stannite copper cadmium tin selenide (I-42m, No. 121) by r2SCAN+rVV10 -> elongation of the crystal's equilibrium form 1, flatness of the Wulff construction 1.38, surface area fraction of the dominant form on the equilibrium crystal shape 25 %, area-averaged γ of the equilibrium crystal shape (ECS) 0.54 J m-2, E_form (5 nm NP) -0.332 eV atom⁻¹, Wulff crystal sphericity 0.94
Li2GeVO5 (P4/nmm, No. 129) by r2SCAN -> elongation of the crystal's equilibrium form 1, flatness of the Wulff construction 1.341, area-averaged γ of the equilibrium crystal shape (ECS) 0.87 J m-2, E_form (5 nm NP) -2.232 eV atom⁻¹
SrBi2 (P2_1/m, No. 11) by r2SCAN+rVV10 -> elongation of the crystal's equilibrium form 1.06, flatness of the Wulff construction 1.06, surface area fraction of the dominant form on the equilibrium crystal shape 18 %, area-averaged γ of the equilibrium crystal shape (ECS) 0.583 J m-2, E_form (5 nm NP) -0.570 eV atom⁻¹, Wulff crystal sphericity 0.95
Sr2HfO4 (P4_2/ncm, No. 138) by r2SCAN -> elongation of the crystal's equilibrium form 1, flatness of the Wulff construction 1.15, surface area fraction of the dominant form on the equilibrium crystal shape 34 %, area-averaged γ of the equilibrium crystal shape (ECS) 1.05 J m-2, E_form (5 nm NP) -3.312 eV atom⁻¹, Wulff crystal sphericity 0.89
Fe13Ir3 (P4/mmm, No. 123) by r2SCAN -> elongation of the crystal's equilibrium form 1, flatness of the Wulff construction 1, area-averaged γ of the equilibrium crystal shape (ECS) 2.62 J m-2, E_form (5 nm NP) 0.118 eV atom⁻¹, Wulff crystal sphericity 0.98
orthorhombic Gd2TiO5 by r2SCAN -> elongation of the crystal's equilibrium form 1.21, flatness of the Wulff construction 1.126, surface area fraction of the dominant form on the equilibrium crystal shape 51 %, area-averaged γ of the equilibrium crystal shape (ECS) 1.00 J m-2, E_form (5 nm NP) -3.546 eV atom⁻¹, Wulff crystal sphericity 0.88
CeRhGa3 (Cmcm) by r2SCAN -> elongation of the crystal's equilibrium form 1.09, flatness of the Wulff construction 1.037, surface area fraction of the dominant form on the equilibrium crystal shape 42 %, area-averaged γ of the equilibrium crystal shape (ECS) 1.17 J m-2, E_form (5 nm NP) -0.605 eV atom⁻¹, Wulff crystal sphericity 0.92
Sc5Te3 (P6_3/mcm, No. 193) by r2SCAN+rVV10 -> elongation of the crystal's equilibrium form 1.07, flatness of the Wulff construction 1, surface area fraction of the dominant form on the equilibrium crystal shape 41 %, area-averaged γ of the equilibrium crystal shape (ECS) 0.87 J m-2, E_form (5 nm NP) -0.797 eV atom⁻¹, Wulff crystal sphericity 0.94
Y2RhGa (P2_1/m, No. 11) by r2SCAN+rVV10 -> elongation of the crystal's equilibrium form 1.09, flatness of the Wulff construction 1.06, surface area fraction of the dominant form on the equilibrium crystal shape 20 %, area-averaged γ of the equilibrium crystal shape (ECS) 1.312 J m-2, E_form (5 nm NP) -0.536 eV atom⁻¹, Wulff crystal sphericity 0.94
Sr2CaO3 (Fddd, No. 70) by r2SCAN -> elongation of the crystal's equilibrium form 1, flatness of the Wulff construction 1.005, surface area fraction of the dominant form on the equilibrium crystal shape 67 %, area-averaged γ of the equilibrium crystal shape (ECS) 0.64 J m-2, E_form (5 nm NP) -2.944 eV atom⁻¹, Wulff crystal sphericity 0.81
Sc6Zr2O (C2/m, No. 12) by r2SCAN -> elongation of the crystal's equilibrium form 1.01, flatness of the Wulff construction 1.033, surface area fraction of the dominant form on the equilibrium crystal shape 21 %, area-averaged γ of the equilibrium crystal shape (ECS) 1.29 J m-2, E_form (5 nm NP) -0.441 eV atom⁻¹, Wulff crystal sphericity 0.94
ScOsB2 (Pnma, No. 62) by r2SCAN -> elongation of the crystal's equilibrium form 1.03, flatness of the Wulff construction 1.16, surface area fraction of the dominant form on the equilibrium crystal shape 21 %, area-averaged γ of the equilibrium crystal shape (ECS) 2.515 J m-2, E_form (5 nm NP) -0.516 eV atom⁻¹, Wulff crystal sphericity 0.96
Sc3C2 (R-3m, No. 166) by r2SCAN+D4 -> elongation of the crystal's equilibrium form 1, flatness of the Wulff construction 2.09, surface area fraction of the dominant form on the equilibrium crystal shape 34 %, area-averaged γ of the equilibrium crystal shape (ECS) 1.20 J m-2, E_form (5 nm NP) -0.421 eV atom⁻¹
CoAl6Si2 (P-62m, No. 189) by r2SCAN -> elongation of the crystal's equilibrium form 1.25, flatness of the Wulff construction 1, surface area fraction of the dominant form on the equilibrium crystal shape 52 %, area-averaged γ of the equilibrium crystal shape (ECS) 1.035 J m-2, E_form (5 nm NP) 0.025 eV atom⁻¹, Wulff crystal sphericity 0.94
DyPt2In (P6_3/mmc, No. 194) by r2SCAN+rVV10 -> elongation of the crystal's equilibrium form 1, flatness of the Wulff construction 1.08, surface area fraction of the dominant form on the equilibrium crystal shape 29 %, area-averaged γ of the equilibrium crystal shape (ECS) 1.58 J m-2, E_form (5 nm NP) -0.846 eV atom⁻¹, Wulff crystal sphericity 0.97
Ti6Ga2P (P-62m, No. 189) by r2SCAN -> elongation of the crystal's equilibrium form 1, flatness of the Wulff construction 1.06, surface area fraction of the dominant form on the equilibrium crystal shape 43 %, area-averaged γ of the equilibrium crystal shape (ECS) 2.16 J m-2, E_form (5 nm NP) -0.450 eV atom⁻¹, Wulff crystal sphericity 0.97